DFT results

Sn in place of one Si atom in the top plane of the Si-terminated MnP-type RhSi(011) surface, axes b < a < c by rev-vdW-DF2 => z(Sn) − z(top atoms of clean surface) 0.68 angstrom, deviation of the tin atom from the regular lattice position 0.68 angstrom, Sn–Rh nearest-neighbour distance 2.68 angstrom, Sn–Si nearest-neighbour distance 2.85 angstrom, net charge on tin (Bader partitioning) 0.51 e, maximum atomic displacement d_max in the host 0.12 angstrom
Mo(111) with one Mo atom 5.2 Å below the surface replaced by Sn by rev-vdW-DF2 => z(Sn) − z(top atoms of clean surface) -5.08 angstrom, deviation of the tin atom from the regular lattice position 0.11 angstrom, Sn–Mo nearest-neighbour distance 2.75 angstrom, net charge on tin (Bader partitioning) -0.18 e, maximum atomic displacement d_max in the host 0.15 angstrom
substitutional Sn on one Si site 1.4 Å below the Si-terminated NiSi2(111) surface by rev-vdW-DF2 (remark: metastable, as the impurity lies lower away from the site) => z(Sn) − z(top atoms of clean surface) -1.39 angstrom, deviation of the tin atom from the regular lattice position 0.05 angstrom, Sn–Ni nearest-neighbour distance 2.45 angstrom, Sn–Si nearest-neighbour distance 2.77 angstrom, net charge on tin (Bader partitioning) 0.46 e, maximum atomic displacement d_max in the host 0.17 angstrom
substitutional Sn at a lattice site 4.5 Å below the stepped Rh(211) surface by rev-vdW-DF2 => z(Sn) − z(top atoms of clean surface) -4.52 angstrom, deviation of the tin atom from the regular lattice position 0.03 angstrom, Sn–Rh nearest-neighbour distance 2.72 angstrom, net charge on tin (Bader partitioning) 0.84 e, maximum atomic displacement d_max in the host 0.09 angstrom